Calculated properties

Task: estimate the r2SCAN meta-GGA result for the Mg-Au-In compound Mg$_{5}$Au$_{4}$In [P4/mmm].
Answer: PDOS(E$_{F}$) of gold 5d orbitals per eV per atom of Au 0.042, PDOS(E$_{F}$) of indium 5s orbitals per eV per atom of In 0.13 and PDOS(E$_{F}$) of indium 5p orbitals per eV per atom of In 0.43

Task: estimate the r2SCAN+rVV10 result for Ba$_{2}$GeAsN [P2$_{1}$/m].
Answer: nearest-neighbour Ge–N distance 1.84 Å, nearest-neighbour Ge–As distance 2.64 Å and nearest-neighbour Ba–N distance 2.68 Å

Q: What does r2SCAN meta-GGA give for AgTiTeO6 [C2/c]?
A: The electric field gradient V$_{zz}$ at Te is 4.84 ×10²¹ V/m² and the EFG asymmetry parameter η at the Te site is 0.03.

Q: What does r2SCAN meta-GGA give for the Sc-Pt-Ag compound Sc$_{2}$Pt$_{2}$Ag [P4/mbm]?
A: The R(450 nm) is 44 %, the R(550 nm) is 48 %, the R(633 nm) is 60 % and the R(650 nm) is 62 %.

Task: estimate the r2SCAN meta-GGA result for the Mg-Al-Sn compound Mg$_{2}$AlSn [P2$_{1}$/m].
Answer: atomic volume 23.3 A^3/atom

Task: estimate the r2SCAN + spin-orbit coupling result for C16H16BrNO2 [P-1].
Answer: SOC-induced valence-band spin splitting 0.00 meV, valence-band spin-splitting coefficient α 0.00 eV Å, conduction band spin-splitting energy 0.00 meV and conduction-band spin-splitting coefficient α 0.00 eV Å

Q: What does r2SCAN+rVV10 shifted to the HSE06 gap give for C$_{6}$H$_{4}$AgNO$_{2}$ [P2$_{1}$/c]?
A: The 589 nm refractive index for polarization 34° off the c-axis is 1.69, the b-axis refractive index at 589 nm is 2.07 and the real part of the refractive index at 589 nm with the electric field 39° off the a axis is 2.08.

Task: estimate the r2SCAN meta-GGA result for Cs2KInH6 [Fm-3m].
Answer: effective mass of electrons 0.38 mₑ

Task: estimate the GW (G₀W₀@r2SCAN) result for PrCd$_{3}$P$_{3}$ (praseodymium cadmium phosphide) [P6$_{3}$/mmc] (remark: 4f levels left out).
Answer: computed smallest direct gap 1.40 eV, Z(VBM) 0.77 and quasiparticle weight at the conduction band minimum 0.77

Task: estimate the r2SCAN+U result for CsAg2CeCl6 [R-3, No. 148].
Answer: saturation magnetic polarisation J$_{s}$ 0.034 T

Task: estimate the r2SCAN meta-GGA result for the Sc-Ni-Al compound Sc$_{11}$Ni$_{4}$Al$_{9}$ [Cmmm].
Answer: stiffness coefficient c$_{11}$ 169 GPa, stiffness coefficient c$_{12}$ 50.7 GPa, stiffness coefficient c$_{13}$ 65.9 GPa, stiffness coefficient c$_{22}$ 166 GPa, stiffness coefficient c$_{23}$ 67.3 GPa and stiffness coefficient c$_{33}$ 129 GPa

Task: estimate the r2SCAN meta-GGA result for the Ca-Ru-Al compound CaRuAl$_{4}$ [Pmma].
Answer: stiffness coefficient c$_{44}$ 60.5 GPa, stiffness coefficient c$_{55}$ 40.7 GPa and stiffness coefficient c$_{66}$ 77.4 GPa

Q: What does HSE06 hybrid DFT give for C$_{5}$H$_{4}$INO [Pna2$_{1}$]?
A: The computed energy band gap is 4.29 eV.

Task: estimate the r2SCAN meta-GGA result for CaCrMnP2 [I-4m2].
Answer: atomic volume 17.6 A^3/atom

Q: What does r2SCAN shifted to the HSE06 gap give for Rb$_{3}$InV$_{2}$O$_{8}$ (rubidium indium vanadium oxide) [P$\bar{3}$m1]?
A: The ordinary-ray index of refraction at a wavelength of 589 nm is 1.86 and the refractive index along the c axis at 589 nm is 1.91.

Task: estimate the r2SCAN meta-GGA result for the Ni-Ru-Ir compound NiRuIr [Imm2].
Answer: average imaginary part of the interband relative permittivity (800–2500 nm) 101